cadmium zinc telluride (CdZnTe<sub>2</sub>) (space group P3m1) (at the lattice parameters of MgZnTe<sub>2</sub>) was studied in HSE06, where its computed smallest valence-to-conduction band gap at the same k-point equals 1.725 eV.
AlBiO4 (space group Cmmm) was studied in B3LYP, where its computed electronic band gap equals 1.70 eV.
Within r2SCAN, Pd<sub>2</sub>CaPAs (space group I4mm) is found to have a ρ<sub>0</sub> × λ (∥ c) of 9.944 10⁻¹⁶ Ω m².
Within HSE06, intermetallic La<sub>2</sub>Rh<sub>3</sub>Ni (space group R-3m) is found to have a formation energy per atom of -0.71 eV/atom.